Calculated properties

* AuLaSrTe3 (P21/m, monoclinic): r2SCAN+rVV10 ⟨q_Bader⟩(Sr) 1.49 e, ⟨q_Bader⟩(La) 1.73 e, ⟨q_Bader⟩(Au) -0.34 e, ⟨q_Bader⟩(Te) -0.96 e
* RuFeY2Si2 (P-4m2, tetragonal): r2SCAN absolute value of the nuclear quadrupole coupling constant of ruthenium 15.8 MHz, Ru NQR frequency ν_NQR (highest line) 4.56 MHz, zz component of the Si electric-field-gradient tensor in its principal axis system -0.30 ×10²¹ V/m², electric field gradient asymmetry η at the silicon nucleus 0.18
* Zn6SrSi2 (P4/mmm, tetragonal): r2SCAN imaginary dielectric function ε2 (interband only) at 0.5 eV 48, imaginary dielectric function ε2 (interband only) at 0.75 eV 37, imaginary dielectric function ε2 (interband only) at 1 eV 42, imaginary dielectric function ε2 (interband only) at 1.25 eV 37, imaginary dielectric function ε2 (interband only) at 1.5 eV 32, imaginary dielectric function ε2 (interband only) at 2 eV 28
* NpCsBr6 (P-31c, trigonal): r2SCAN+U largest local spin moment inside an integration sphere 2.50 μ_B, min E(other magnetic orders) − min E(altermagnetic orders) -3.9 meV per magnetic atom
* Sn3SrS4 (Pm, monoclinic): r2SCAN+rVV10 average volume of strontium atoms by Bader partitioning 18.4 Å^3, average volume of tin atoms by Bader partitioning 22.5 Å^3, average volume of sulfur atoms by Bader partitioning 27.6 Å^3
* YCsTe3O8 (R-3, rhombohedral): r2SCAN ρ_calc 5.37 g/cm3
* In6IrMg2Sc2 (P4/mmm, tetragonal): r2SCAN average volume of scandium atoms by Bader partitioning 13.5 Å^3, average volume of magnesium atoms by Bader partitioning 7.7 Å^3, average volume of iridium atoms by Bader partitioning 24.2 Å^3, average volume of indium atoms by Bader partitioning 28.7 Å^3
* MnLiCsTe2 (I-4m2, tetragonal): r2SCAN+rVV10 ⟨q_Bader⟩(Cs) 0.78 e, ⟨q_Bader⟩(Li) 0.87 e, ⟨q_Bader⟩(Mn) 0.90 e, ⟨q_Bader⟩(Te) -1.27 e
* Pt3LaGe (Cmcm, orthorhombic): r2SCAN (remark: metallic, and in good metals electrons carry most of the heat) Pugh's ratio B/G 4.48, longitudinal speed of sound 3.85 km s⁻¹, shear wave velocity 1.60 km s⁻¹, Debye-averaged speed of sound 1.81 km s⁻¹, Debye temperature 200 K, glass limit of κ_lat 0.54 W/(m K)
* AuPd3Sr2Sb4 (P-4m2, tetragonal): r2SCAN density of electronic states at εF 0.36 per eV per atom
* PtTa (P4/mmm, tetragonal): r2SCAN absorption cross section per unit volume of a small sphere in water from 400 to 700 nm 13 μm²/μm³, absorption cross section per unit volume of a small sphere in water from 700 to 1350 nm 4.8 μm²/μm³
* ZnMg2Sc2 (I4/mmm, tetragonal): r2SCAN d ln μ/d ln V of the magnetic moment μ 0.97, B 54.7 GPa
* Mo11W (Immm, orthorhombic): r2SCAN dNN(Mo–Mo) 2.73 Å, shortest W–Mo bond length 2.73 Å
* GaZn4Ag3Sr2 (P-4m2, tetragonal): r2SCAN formation energy per atom -0.24 eV atom⁻¹
* Al2Y2Ca (P4/mbm, tetragonal): r2SCAN R(450 nm) 39 %, R(550 nm) 54 %, R(633 nm) 60 %, R(650 nm) 61 %
* Ce3Tl5 (Cmcm): r2SCAN density of electronic states at εF 0.70 per eV per atom